{"compound": "Ti4Zn3", "space_group": "P6/mmm", "method": "DFT-r2SCAN", "normalized volume derivative of the magnetic moment, (V/M)(dM/dV)": 2.13, "K [GPa]": 120}
{"compound": "Zr4C2BiP", "space_group": "P-6m2", "method": "DFT-r2SCAN", "unscreened Drude plasma frequency ħω_p [eV]": 3.50, "minimum unscreened ħω_p over polarizations [eV]": 1.47, "lowest bulk plasmon energy [eV]": 18.53, "plasmonic quality factor −ε_1/ε_2 at 633 nm": 0.04, "solar absorptance of an opaque sample [%]": 43, "T_lum (film thickness 10 nm) [%]": 30}
{"compound": "Cs2RbRhF6", "space_group": "Fm-3m", "method": "DFT-HSE06", "calculated VBM–CBM gap [eV]": 4.69}
{"compound": "SrHg2In2", "space_group": "I4/mmm", "method": "DFT-r2SCAN", "imaginary part of the dielectric constant due to interband transitions at 0.5 eV": 29, "imaginary part of the dielectric constant due to interband transitions at 0.75 eV": 19, "imaginary part of the dielectric constant due to interband transitions at 1 eV": 18, "imaginary part of the dielectric constant due to interband transitions at 1.25 eV": 23, "imaginary part of the dielectric constant due to interband transitions at 1.5 eV": 30, "imaginary part of the dielectric constant due to interband transitions at 2 eV": 19}
{"compound": "Rb6Au2S", "space_group": "Pnnm", "method": "DFT-r2SCAN", "average QTAIM atomic volume of Rb [Å³]": 51.0, "average QTAIM atomic volume of Au [Å³]": 66.3, "average QTAIM atomic volume of S [Å³]": 51.9}
{"compound": "CuMnGaO4", "space_group": "P4122", "method": "r2SCAN+U", "calculated E_g^dir [eV]": 0.68}
{"compound": "ThAu2Hg", "space_group": "Fm-3m", "method": "DFT-r2SCAN", "mean net atomic charge of Th from Bader analysis [e]": 2.01, "mean net atomic charge of Au from Bader analysis [e]": -0.89, "mean net atomic charge of Hg from Bader analysis [e]": -0.22}
{"compound": "SrIrAs2", "space_group": "Cmcm", "method": "DFT-r2SCAN", "mean net atomic charge of Sr from Bader analysis [e]": 1.43, "mean net atomic charge of Ir from Bader analysis [e]": -0.68, "mean net atomic charge of As from Bader analysis [e]": -0.37}
{"compound": "garnet-type Na1.5Li1.5CrF6", "method": "r2SCAN+U", "saturation magnetization [T]": 0.30}
{"compound": "Ba3LaAu4", "space_group": "Pm", "method": "DFT-r2SCAN", "formation energy [eV atom⁻¹]": -0.79}
{"compound": "Sc2Hf4Sn3N3", "space_group": "C2/c", "method": "DFT-r2SCAN", "Sn 5p electron count per atom (filled states)": 2.8, "occupied Sn 5p band center relative to the Fermi level [eV]": -3.58, "N 2p electron count per atom (filled states)": 4.1, "occupied N 2p band center relative to the Fermi level [eV]": -5.55}
{"compound": "LaRh6Ga12", "space_group": "R-3m", "method": "DFT-r2SCAN", "real dielectric function ε_1(633 nm)": 2.4, "ε″(633 nm)": 18}